Crystal; Space group; Case; Functional; Remark; Result
Si at the (112̄1)[11̄00] symmetric tilt boundary in hexagonal close-packed Ru; -; replacing Ru, 4.77 solute atoms per nm²; r²SCAN + Landauer transport; "this method missed its lab check on pure metals' clean boundaries; the solute changed the boundary's structure; may not be converged"; "ΔRA relative to the clean boundary 0.301 fΩ m²; resistance-area product 0.697 fΩ m²; average reflection probability R 52.3 %; ballistic Landauer conductance per unit area 0.7506 ×10¹⁵ S/m²"
gas-phase reaction Cu(dmap)2 + H2 → CuH(dmap) + Hdmap; -; dmap: 1-dimethylamino-2-propoxo; transition-state theory on r²SCAN-D4//PBE0-D3(BJ); "not checked against measurements; the saddle lies below the separated products; oxidative addition wasn't searched"; "log10 of the pseudo-first-order rate coefficient (s⁻¹) at 200 °C under 100 Pa of the co-reactant -7.0; log10 of the pseudo-first-order rate coefficient (s⁻¹) at 300 °C under 100 Pa of the co-reactant -5.1; log10 of the pseudo-first-order rate coefficient (s⁻¹) at 400 °C under 100 Pa of the co-reactant -3.8"
Cu; Fm-3m; free-standing 0.25 nm thick (110) film, 2 atomic layers; r2SCAN; this method missed its lab check on elements' work functions; WF 4.31 eV
IrAl; Pm-3m; Cl trapped at a vacancy of Ir, Cl next to 8 Al and 1 Ir; RPBE on rescaled r²SCAN geometries; "not checked against measurements; the real crystal is probably full of vacancies, unlike this ideal one; the small cell strains the interstitial, raising its energy"; "binding energy of interstitial chlorine to the vacancy excluding ZPE (positive for attraction) 4.22 eV; Cl–vacancy binding energy (relative to interstitial Cl, positive for attraction, with r2SCAN ZPE correction) 4.27 eV"